First-principles data

r²SCAN+D3(BJ) predicts that rhombohedral bismuth selenide [R-3m, #166] (uniaxial strain ∥ [0001]: -4.5%) has an average transverse strain of 1.009 %.
rVV10 gives monoclinic HfZrSe2Te2 [Cm, #8] (-1.5% biaxial strain parallel to (100)) a wavenumber of the lowest-lying optical phonon at the Brillouin zone centre (negative if imaginary) of 50.56 1/cm.
r²SCAN+D3(BJ)-ATM gives Ba3Be3AsP2H3 [R3] a low-frequency dielectric constant of 13.9.
r2SCAN predicts that ZrNi2Cu3 [P6/mmm] (on the lattice of ZrNi2Zn3) has a nearest-neighbor distance averaged over all atoms of 2.514 Å and an average Cu-site bond length (8 nearest neighbors) of 2.457 Å.